When Sn2C3 [Imma] is calculated with rVV10 (remark: doubtful: the k-mesh, or the interpolation on it, may be too coarse), the DOS within ~0.2 eV of E_F is 0.372 states/eV per atom. We ran DD-r²SCANH on C18H4Cl4N4S4 [No. 2] (2 GPa) (remark: doubtful: the k-mesh, or the interpolation on it, may be too coarse) and found that its calculated electronic band gap is 2.07 eV. We ran GW (G₀W₀@PBEsol) on Tl5Br4I [No. 12] (under biaxial strain of +3% in the (001) plane) and found that its calculated electronic band gap is 2.90 eV. We ran PET-OMAD-S (machine-learned potential) on Y2Hg2In [No. 127] and found that its atomic volume is 24.6 Å³ per atom. We ran TM on CeAu2P2 [No. 139] and found that its E_f is -0.54 eV per atom. We ran SevenNet-0 (machine-learned potential) on Ba2CaNbO6 [No. 12] and found that its lowest zone-center optical phonon frequency (negative if imaginary) is -30.80 cm^-1. When AgNi2AlTe4 [No. 121] is calculated with PBEsol+DMFT, the largest long-lived d-shell local moment in the paramagnetic state is 0.245 Bohr magnetons, the largest instantaneous d-shell magnetic moment is 1.032 Bohr magnetons and the quasiparticle mass enhancement factor m*/m_b is 1.551. We ran r²SCAN on Ag2HgPbS2Te2 [No. 39] and found that its calculated electronic band gap is 0.00 eV.